## PtAuNiGa (space group P4/nmm), 1 + 1 superlattice
optB88-vdW results
remark: doubtful: it includes the strain energy of another functional's geometry
formation energy per atom: -0.17 eV per atom

## CuAgAs2S2 (space group P21/c), 2 + 2 superlattice
SG4 results
formation energy per atom: -0.06 eV per atom

## CdHgZn4Se2Te4 (space group C222), 1 + 1 superlattice
DFT (r2SCAN) results
atomic volume: 25.9 A^3/atom

## MnFePtNi3 (space group Pmmm), 1 + 1 superlattice
OFR2 results
magnetic moment per atom: 1.42 μB/atom